DFT results

- Zn6S3SeTe2 (P1): mBJ calculated widest gap near the Fermi level 2.178 eV, calculated gap between filled and empty levels 2.178 eV
- Mg3CuAl3Ge2 (P31m), Sb substituting for Ge, 1 in 6: DFT-LDA (remark: doubtful: it includes the strain energy of another functional's geometry) substitution energy 0.26 eV
- triclinic CoIr3Sb4P4 (P1): HSE mean distance from Co to its 7 nearest neighbours 2.472 Å
- rhombohedral Ag7Cu2 (10-11) (R-3), film thickness 8.3 Å: vdW-DF2 (remark: doubtful: it includes the strain energy of another functional's geometry) surface energy 0.80 J/m²
- monoclinic SnSSe (C2/m), 2D sheet, 1-layer-thick film: r2SCAN+D3(BJ)-ATM electron affinity 5.27 eV
- Ti4C2O (C2/m): r2SCAN+D3(BJ) volume 11.1 Å³ per atom
- CaYPt2 (Fm-3m), Ir substituting for Pt, 1 in 16: r2SCAN+SOC substitution energy 1.16 eV
- tetragonal Hf4Mn (110) (I4/m), film thickness 10.9 Å: DFT-LDA density of states within about 0.2 eV of the Fermi level 1.202 states/eV per atom
- Nb4AlC3 MAX phase, Al-site Sn (SnAl), doped with 12.5% tin: HSE12s density of states within about 0.4 eV of the Fermi level 0.272 states/eV per atom
- orthorhombic InAl2AsSb2 (010) (Imm2), film thickness 12.9 Å: r2SCAN+rVV10 (remark: doubtful: it includes the strain energy of another functional's geometry) surface energy 0.74 J/m²
- trigonal HfB2 (P-3m1), B-site S (SB), 1 in every 36 substituted: r²SCAN lattice constant a 3.150 Å, lattice constant c 3.488 Å, mean distance from the doped site to its 3 nearest neighbours 1.990 Å, change in volume per atom 1.156 %
- Ni4AgAl5 (P4/mmm), (110) surface, 4.1 Å film: BEEF-vdW (remark: doubtful) density of states within about 0.2 eV of the Fermi level 0.568 states/eV per atom
- orthorhombic ordered Sn0.6Ge0.4 (F222), Sn-site Sb (SbSn) (site 2 of 3), 1 in every 18 substituted: r2SCAN+SOC density of states within about 0.4 eV of the Fermi level 0.171 states/eV per atom
- rhombohedral Mg2CoZn3 (R-3m), neutral Mg-on-Zn antisite defect (MgZn), relative to the pure elements, supercell of 24 atoms: GGA-PBEsol formation energy 0.74 eV
- NbVMn2 (P4/mmm), (110) surface, 8.3 Å film: GGA-PBEsol (remark: doubtful) mean distance to the nearest neighbour 2.428 Å, distance between the film's outermost nuclei 6.539 Å, shortest distance between two atoms 2.379 Å
- cubic VIr7 (Fm-3m), neutral O in an interstitial position (O_i), 32-atom supercell: vdW-DF density of states within about 0.4 eV of the Fermi level 0.755 states/eV per atom